a 4-atom Mo cluster on α-cristobalite SiO2(101) with 4.9 NH2 per nm², lowest form found, unreacted with the surface by HSE06+D3(BJ)//r2SCAN+rVV10 (remark: the same calculation in r2SCAN+rVV10 missed its lab check; the program warned about an electronic state; the surface is metastable, as it has a lower form) => E<sub>b</sub>/n relative to isolated adatoms (positive = attractive) 1.71 eV
Rh5 cluster adsorbed on graphene, lowest-energy structure found, unreacted with the surface by rev-vdW-DF2 (remark: the same calculation in r2SCAN+rVV10 missed its lab check) => E<sub>b</sub>/n relative to isolated adatoms (positive = attractive) 1.58 eV, binding energy of one atom to the rest of the adsorbed cluster, relative to an isolated adatom (positive if bound) 2.33 eV, per-atom energy with the bulk metal as zero 2.64 eV, per-atom atomization energy of the supported cluster, to free atoms and the bare surface 3.47 eV, energy to split into supported clusters of 3 and 2 atoms 3.52 eV
Ta_5 on unpassivated Si(100) p(2×2) (buckled-dimer reconstruction), lowest-energy structure found, unreacted with the surface by rev-vdW-DF2 (remark: the same calculation in r2SCAN+rVV10 missed its lab check; may include a change of the surface itself; an atom lies within the surface; a larger cell may hold a lower, longer shape; rests on an intact structure that is metastable against reacting with the surface; a cluster reacted with the surface in this method; the flat form isn't level) => E<sub>b</sub>/n relative to isolated adatoms (positive = attractive) 0.45 eV, binding energy of one atom to the rest of the adsorbed cluster, relative to an isolated adatom (positive if bound) 0.07 eV
a 6-atom Ru cluster on bare TiN(111), ending in Ti, lowest form found, unreacted with the surface by RPBE (remark: the same calculation in r2SCAN+rVV10 missed its lab check; a much lower form may have been missed; a larger cell may hold a lower, longer shape; the program warned about an electronic state; the slab's magnetism may be an artefact) => E<sub>b</sub>/n relative to isolated adatoms (positive = attractive) -0.09 eV, binding energy of one atom to the rest of the adsorbed cluster, relative to an isolated adatom (positive if bound) 0.07 eV
a 3-atom Au cluster on a free monolayer of MoS2, with one top S in 16 missing, lowest form found, unreacted with the surface by r2SCAN+rVV10 (remark: this method missed its lab check; each separated part has a vacancy of its own) => E<sub>b</sub>/n relative to isolated adatoms (positive = attractive) -0.46 eV, binding energy of one atom to the rest of the adsorbed cluster, relative to an isolated adatom (positive if bound) -0.54 eV
a 4-atom Co cluster on bare RuO2(110), lowest form found, unreacted with the surface by r2SCAN+rVV10 (remark: this method missed its lab check; the slab's magnetism may be an artefact) => E<sub>b</sub>/n relative to isolated adatoms (positive = attractive) 0.44 eV, per-atom atomization energy of the supported cluster, to free atoms and the bare surface 4.10 eV
iridium cluster (n = 3) on a bare AlN(10-10) substrate, lowest-energy structure found, unreacted with the surface by r2SCAN+rVV10 (remark: this method missed its lab check) => E<sub>b</sub>/n relative to isolated adatoms (positive = attractive) 1.42 eV, binding energy of one atom to the rest of the adsorbed cluster, relative to an isolated adatom (positive if bound) 2.24 eV, per-atom energy with the bulk metal as zero 2.31 eV, per-atom atomization energy of the supported cluster, to free atoms and the bare surface 5.26 eV
Rh(111)-supported Au3 cluster, lowest-energy structure found, unreacted with the surface by RPBE (remark: the same calculation in r2SCAN+rVV10 missed its lab check) => E<sub>b</sub>/n relative to isolated adatoms (positive = attractive) 0.09 eV, binding energy of one atom to the rest of the adsorbed cluster, relative to an isolated adatom (positive if bound) 0.20 eV, per-atom energy with the bulk metal as zero -0.08 eV, per-atom atomization energy of the supported cluster, to free atoms and the bare surface 2.53 eV
Co_6 on single-layer WSe<sub>2</sub>, lowest-energy structure found, unreacted with the surface by HSE06+D3(BJ)//r2SCAN+rVV10 (remark: the same calculation in r2SCAN+rVV10 missed its lab check; rests on an intact structure that is metastable against reacting with the surface; the program warned about an electronic state) => E<sub>b</sub>/n relative to isolated adatoms (positive = attractive) 1.16 eV, per-atom atomization energy of the supported cluster, to free atoms and the bare surface 2.03 eV, energy to split into supported clusters of 4 and 2 atoms 2.50 eV
adsorbed tungsten cluster of 6 atoms on clean α-Al<sub>2</sub>O<sub>3</sub>(0001), lowest-energy structure found, unreacted with the surface by DFT-PBEsol (remark: the same calculation in r2SCAN+rVV10 missed its lab check) => E<sub>b</sub>/n relative to isolated adatoms (positive = attractive) 3.70 eV, binding energy of one atom to the rest of the adsorbed cluster, relative to an isolated adatom (positive if bound) 4.66 eV, per-atom energy with the bulk metal as zero 2.90 eV, per-atom atomization energy of the supported cluster, to free atoms and the bare surface 6.24 eV, energy to split into supported clusters of 4 and 2 atoms 5.24 eV, energy to split into supported clusters of 3 and 3 atoms 4.97 eV
Ru(0001)-supported In6 cluster, lowest-energy structure found, unreacted with the surface by r2SCAN+rVV10 (remark: this method missed its lab check; a larger cell may hold a lower, longer shape; the program warned about an electronic state) => E<sub>b</sub>/n relative to isolated adatoms (positive = attractive) 0.17 eV, binding energy of one atom to the rest of the adsorbed cluster, relative to an isolated adatom (positive if bound) 0.39 eV
W_4 adsorbed on a 2D h-BN monolayer, lowest-energy structure found, unreacted with the surface by r2SCAN+rVV10 (remark: this method missed its lab check) => E<sub>b</sub>/n relative to isolated adatoms (positive = attractive) 3.35 eV, binding energy of one atom to the rest of the adsorbed cluster, relative to an isolated adatom (positive if bound) 4.54 eV, per-atom energy with the bulk metal as zero 4.66 eV, per-atom atomization energy of the supported cluster, to free atoms and the bare surface 3.69 eV, energy to split into supported clusters of 2 and 2 atoms 5.72 eV
molybdenum cluster (n = 3) on a bare TiC(100) substrate, lowest-energy structure found, unreacted with the surface by DFT-PBEsol (remark: the same calculation in r2SCAN+rVV10 missed its lab check; rests on an intact structure that is metastable against reacting with the surface) => E<sub>b</sub>/n relative to isolated adatoms (positive = attractive) 0.78 eV, binding energy of one atom to the rest of the adsorbed cluster, relative to an isolated adatom (positive if bound) 1.38 eV, per-atom energy with the bulk metal as zero 1.90 eV, per-atom atomization energy of the supported cluster, to free atoms and the bare surface 5.22 eV
Ag2 on θ-TaN(0001) terminated by a full NH layer in place of the next N, lowest-energy structure found, unreacted with the surface by r2SCAN+rVV10 (remark: this method missed its lab check; the program warned about an electronic state; the slab's magnetism may be an artefact; an idealized termination) => E<sub>b</sub>/n relative to isolated adatoms (positive = attractive) 0.84 eV, binding energy of one atom to the rest of the adsorbed cluster, relative to an isolated adatom (positive if bound) 1.68 eV, per-atom energy with the bulk metal as zero 1.80 eV, per-atom atomization energy of the supported cluster, to free atoms and the bare surface 1.37 eV
Mo3 adsorbed on single-layer 1T-PtSe<sub>2</sub>, lowest-energy structure found, unreacted with the surface by rev-vdW-DF2 (remark: the same calculation in r2SCAN+rVV10 missed its lab check; rests on an intact structure that is metastable against reacting with the surface; a lower structure may have been missed; the flat form isn't level) => E<sub>b</sub>/n relative to isolated adatoms (positive = attractive) 1.47 eV, binding energy of one atom to the rest of the adsorbed cluster, relative to an isolated adatom (positive if bound) 2.56 eV, per-atom energy with the bulk metal as zero 2.96 eV, per-atom atomization energy of the supported cluster, to free atoms and the bare surface 3.80 eV
a 6-atom Al cluster on bare GaN(10-10), lowest form found, unreacted with the surface by r2SCAN+rVV10 (remark: this method missed its lab check; a larger cell may hold a lower, longer shape; the flat form isn't level) => E<sub>b</sub>/n relative to isolated adatoms (positive = attractive) 0.66 eV, binding energy of one atom to the rest of the adsorbed cluster, relative to an isolated adatom (positive if bound) 0.73 eV, per-atom energy with the bulk metal as zero -0.01 eV, per-atom atomization energy of the supported cluster, to free atoms and the bare surface 3.75 eV, energy to split into supported clusters of 4 and 2 atoms 0.98 eV, energy to split into supported clusters of 3 and 3 atoms 1.42 eV